Calculations on the (111) surface of Sr4Ga2HfWO12 (P4/m) with r²SCAN yield an E_surf of 1.41 J/m2.
With r²SCAN, we obtain for trigonal Al₂SrC₂(011̄1) (P3̄m1) an E_surf of 0.99 J/m2.